DFT results

Q: What does DFT (PBE) give for monoclinic OsSbSe [No. 14] (remark: doubtful: it includes the strain energy of another functional's geometry)?
A: The energy of formation is -0.16 eV/atom.

Q: What does DFT (PBEsol) give for monoclinic Sc₃InGa₂N₆ [No. 12]?
A: The energy of formation is -1.00 eV/atom.

Q: What does DFT (PBEsol) give for tetragonal Li₂Fe₂PAs [No. 99]?
A: The energy of formation is -0.58 eV/atom.

Q: What does DFT (PBEsol) give for ZrGeO4 [Cmmm]?
A: The energy of formation is -2.52 eV/atom.

Task: estimate the DFT-LDA result for HfCoB [P-62m].
Answer: energy of formation -0.80 eV/atom

Q: What does DFT (r2SCAN) give for tetragonal Na₄Ag₄SeSTe₂ [No. 107] (remark: doubtful: it includes the strain energy of another functional's geometry)?
A: The energy of formation is -0.68 eV/atom.

Q: What does SevenNet-0+D3(BJ) (machine-learned potential) give for monoclinic Sn₂SSe₃ [No. 10]?
A: The energy of formation is -0.44 eV/atom.

Q: What does DFT (r2SCAN) give for monoclinic Ge₅SnSiC₅ [No. 6]?
A: The energy of formation is 0.69 eV/atom.

Q: What does PET-OMat-S+D3(BJ) (machine-learned potential) give for triclinic As₂Sb₂SeS₂Te₃ [No. 2]?
A: The energy of formation is -0.14 eV/atom.

Task: estimate the DFT (PBE) result for monoclinic Zr₂Pt₂Si₃Ge [No. 6].
Answer: energy of formation -0.66 eV/atom

Task: estimate the PBE+D3(BJ) result for tetragonal LaOBiS₂.
Answer: energy of formation -1.89 eV/atom

Task: estimate the PW91 result for rhombohedral CdZnTe₂ [No. 160].
Answer: energy of formation -0.37 eV/atom

Q: What does SevenNet-0 (machine-learned potential) give for Mg3ZnO4 [Cmmm]?
A: The energy of formation is -2.39 eV/atom.

Task: estimate the DFT (PBEsol) result for tetragonal Ti₂AgZn [No. 123].
Answer: energy of formation -0.08 eV/atom

Q: What does PBE+D3(BJ) give for HfVTe4 [P2/m]?
A: The energy of formation is -0.53 eV/atom.

Task: estimate the PBE+D3(BJ) result for a 2D sheet of monoclinic HfZrP₂Cl₂ [No. 6] (1L).
Answer: energy of formation -1.06 eV/atom

Task: estimate the DFT (PBEsol) result for orthorhombic Li₂GeO₃ [No. 36] (remark: doubtful: it includes the strain energy of another functional's geometry).
Answer: energy of formation -1.98 eV/atom

Task: estimate the DFT (PBEsol) result for orthorhombic BeZn₂S₂Se [No. 44].
Answer: energy of formation -0.84 eV/atom

Task: estimate the DFT (r2SCAN) result for Hf2ZrTiSe8 [P-3m1] (remark: doubtful: it includes the strain energy of another functional's geometry).
Answer: energy of formation -1.49 eV/atom

Q: What does PET-OMat-S (machine-learned potential) give for In4Al3GaP4As4 [P1]?
A: The energy of formation is -0.35 eV/atom.

Q: What does SevenNet-0 (machine-learned potential) give for monoclinic Ru₂Rh [No. 12]?
A: The energy of formation is 0.01 eV/atom.

Q: What does PBE+D3(BJ) give for a 2D sheet of triclinic SnSeS [No. 1] (1L)?
A: The energy of formation is -0.36 eV/atom.

Task: estimate the DFT-LDA result for PbSnSSe [R3m] (remark: doubtful: it includes the strain energy of another functional's geometry).
Answer: energy of formation -0.57 eV/atom

Q: What does DFT (PBEsol) give for rhombohedral TiNbCN [No. 160]?
A: The energy of formation is -1.23 eV/atom.

Task: estimate the DFT (PBEsol) result for rock-salt PbTe [Fm-3m].
Answer: energy of formation -0.49 eV/atom
Experimentally, it has a formation enthalpy of -68 kJ/mol, or -0.352 eV/atom (cubic).

Q: What does DFT (PBEsol) give for orthorhombic Hf₃ZrAl₁₂ [No. 38] (remark: doubtful: it relaxed to a cell whose proportions differ from the given one's by over 8%)?
A: The energy of formation is -0.43 eV/atom.

Q: What does PET-OMat-S (machine-learned potential) give for monoclinic YInSc₃AlN₆ [No. 8]?
A: The energy of formation is -1.36 eV/atom.

Q: What does PET-MAD-S 1.6 (machine-learned potential) give for Al3Ga2P4Sb [Cm]?
A: The energy of formation is -0.52 eV/atom.

Q: What does DFT (r2SCAN) give for trigonal Hf₅TiN₆ [No. 164]?
A: The energy of formation is -1.88 eV/atom.

Q: What does DFT (PBE) give for monoclinic Co₂Al₅ [No. 12] (remark: doubtful: it includes the strain energy of another functional's geometry)?
A: The energy of formation is -0.30 eV/atom.
When Co2Al5 (hexagonal, P63/mmc) is measured, the formation enthalpy is -70 kcal/mol.

Q: What does r2SCAN+D3(BJ) give for CdCl2-type CdBr₂?
A: The energy of formation is -1.24 eV/atom.
When CdBr2 (R-3m) is measured, the formation enthalpy is -316.2 kJ/mol (298 K).

Task: estimate the SCAN result for tetragonal Rb₂KAsCl₅F [No. 107] (remark: doubtful: it includes the strain energy of another functional's geometry).
Answer: energy of formation -1.85 eV/atom